Simulation summary

When the $\mathrm{O_{As}}$ defect (next to 4 Al) in AlGaAsSb (P3m1) (12.5% O) is calculated with DFT (PBE), the lattice constant a is 4.222 Å, the lattice constant c is 13.62 Å, the mean distance from the doped site to its 4 nearest neighbours is 2.331 Å and the change in volume per atom is -1.547 %.

We ran DFT (PBEsol) on AlGa$_2$BAs$_4$ (P3m1) and found that its lattice constant a is 3.836 Å and its lattice constant c is 12.80 Å.